wurtzite aluminum nitride, oxygen interstitial (O_i), total magnetic moment 1 μB for q = -1 and 0 μB for q = -2, metastable configuration at q = -2
functional: HSE06 hybrid DFT
remark: one charge is never the lowest (negative U); such energies were too low in their lab check
vertical photoluminescence energy for electron capture at charge -1: 0.75 eV
Franck-Condon photoionization energy for electron release from charge -2: 4.08 eV
vertical emission energy for radiative capture of a hole by the defect in charge state -2: 1.51 eV
vertical photoionization energy for hole emission from charge state -1: 4.84 eV

amorphous mixed oxide of indium, gallium and zinc in the atomic proportions 2:1:2, O atom (bonded to 3 In and 1 Zn; 1.68 Å from the defect) at interstitial H (charge -1; as a hydroxyl; nearest metals In at 2.6 Å, Zn at 2.6 Å, Zn at 2.6 Å, In at 2.7 Å and In at 2.8 Å)
functional: r2SCAN meta-GGA
remark: such values missed their lab check; a learned potential made the glass; it may ionize in a larger cell; metals trap two of the electrons, and in HSE06 such forms are almost never as stable as charge +1; the sign means little, as η is near 1
¹⁷O quadrupole coupling constant (C_Q): -2.52 MHz
asymmetry parameter η of the electric field gradient tensor: 0.94

gaseous In(SH)3, name: tris(sulfanyl)indium
functional: binary-encounter-Bethe (BEB) theory on G0W0 levels//ωB97X-D3(BJ)
remark: not checked against measurements
electron-impact total ionization cross section (TICS) at 70 eV: 16.6 Å²
electron-impact total ionization cross section (TICS) at 100 eV: 15.7 Å²
electron-impact total ionization cross section (TICS) at 200 eV: 12.1 Å²
electron-impact total ionization cross section (TICS) at 500 eV: 7.00 Å²
electron-impact total ionization cross section (TICS) at 1000 eV: 4.24 Å²

oxygen-vacancy–nitrogen complex near the interface of an amorphous Al2O3 film on amorphous InGaZnO4, 2.5 Å deep in a-InGaZnO4, measured from interface 2
functional: HSE06 hybrid DFT
remark: one site in one model; the defect moves or rebonds away from this site
net spin polarization N↑ − N↓ in charge state +4: 1 μB
N–O bond length, the shortest bond of the N atom, in charge state +4: 1.287 Å
net atomic charge on the N atom from IAO population analysis, charge state +4: 0.15 e
maximum on-site spin moment from Hirshfeld partitioning, on N, charge state +4: 0.52 μB